## amorphous HfO2 with 6.7 OH per nm², reaction [C6H5N]H* + ZrCp(NMe2)3 → [C6H5N]Zr(C5H5)(NMe2)2* + HNMe2 (ZrCp(NMe2)3 = (cyclopentadienyl)tris(dimethylamido)zirconium) at a full inhibitor layer of aniline (bound by aniline + OH* → C6H6N* + H2O; 4.2 per nm²), 1.19 nm² cell
optB88-vdW//r2SCAN+rVV10 results
remark: not checked against measurements; from a constrained structure, not a true saddle; one patch of a glass that a learned potential made
transition-state energy relative to the separated reactants: 2.57 eV
activation barrier relative to the adsorbed state: 3.52 eV

## bare W(110), reaction HfCl4 → HfCl3* + Cl* at a full inhibitor layer of (tert-butyl)(dimethylamino)dimethylsilane (bound by SiMe2(tBu)(NMe2) → SiC8H20N* + ½ H2; 2.0 per nm²), less one molecule per cell,, 1.48 nm² cell
r2SCAN+rVV10 results
remark: not checked against measurements
transition-state energy relative to the separated reactants: -2.98 eV
activation barrier relative to the adsorbed state: 0.43 eV
ΔETS, inhibited minus uninhibited surface, each at its best site: 0.04 eV
ΔE, separated reactants → adsorbed products: -3.08 eV

## clean TiN(100), reaction [C5H7O2]* + Zr(NMe2)4 → NMe2* + [C5H7O2]Zr(NMe2)3* (Zr(NMe2)4 = tetrakis(dimethylamido)zirconium) at a full inhibitor layer of acetylacetone (enol) (bound by Hacac → C5H7O2* + ½ H2; 3.4 per nm²), less one molecule per cell,, 1.78 nm² cell
rev-vdW-DF2//r2SCAN+rVV10 results
remark: not checked against measurements; the top may be a constrained point on the way into the layer
transition-state energy relative to the separated reactants: 1.27 eV